[DD-PBE0] O-site N dopant in low-density a-InGaZnO₄ (4.75 g/cc), at an O site originally bonded to Ga at 1.84 Å, In at 2.04 Å, In at 2.11 Å (remark: a learned potential made the glass; not checked against measurements, and a related check on crystals missed; one site in one model): transition level below conduction band (+1/-1) = 1.82 eV, transition level above valence band (+1/-1) = 2.26 eV